Simulation summary

Hf₇Y₆P₁₄ (R3̄, No. 148), (112̄3) surface by r2SCAN -> work function Φ 4.04 eV
Ti2FeAl3 (R-3m), (12-32) surface by r2SCAN -> work function Φ 4.11 eV
Ir₉Rh₁₄Tb₈Ba₄ (P2/m, No. 10), (001) surface by r2SCAN -> work function Φ 2.00 eV
Re₃WSc₂ (P6₃/mmc, No. 194), (101̄0) surface by r2SCAN -> work function Φ 3.66 eV
orthorhombic CaVO3 (Pnma), (120) surface by r2SCAN -> work function Φ 4.13 eV
AlReSi (P4/nmm, No. 129), (001) surface by r2SCAN -> work function Φ 3.16 eV
ZrSc₂BiS₂ (P3̄m1, No. 164), (011̄2) surface by r2SCAN -> work function Φ 3.41 eV
Re₆Hf₂Lu (R3̄m, No. 166), (101̄1) surface by r2SCAN -> work function Φ 3.62 eV
Al₅Ni₂Se₂ (R3̄m, No. 166), (0001) surface, spin-restricted by r2SCAN -> work function Φ 5.16 eV
Ir₃Os₃W (P6₃/m, No. 176), (123̄1) surface by r2SCAN -> work function Φ 5.23 eV
Ga₂Zr (Cmmm, No. 65), (511) surface by r2SCAN -> work function Φ 3.99 eV
Ga₃Lu (P6₃/mmc, No. 194), (101̄0) surface by r²SCAN+rVV10 -> work function Φ 4.55 eV
Fe₂Cr (P3̄m1, No. 164), (202̄1) surface by r2SCAN -> work function Φ 4.10 eV
dizirconium silicide (Zr₂Si) (I4/mcm, No. 140), (111) surface by r²SCAN+rVV10 -> work function Φ 3.74 eV
L12 ZrAl3 (Pm-3m), (111) surface by r2SCAN -> work function Φ 4.39 eV; vs experiment: ZrAl3 (phase not stated): work function = 3.31 eV (1400 K, approximate)
V₃C (Cmcm, No. 63), (131) surface by r2SCAN -> work function Φ 3.84 eV